Calculated properties

| Crystal | Symmetry | Method | Remark | Result |
|---|---|---|---|---|
| monoclinic C₆Cl₂N₄S₂ | P2₁/c, no. 14 | MGGAC | - | theoretical minimum direct energy gap 1.500 eV |
| tetragonal MgIrAgIn | P4̄2m, no. 111 | LDA | doubtful: it includes the strain energy of another functional's geometry | E_f -0.2 eV atom⁻¹ |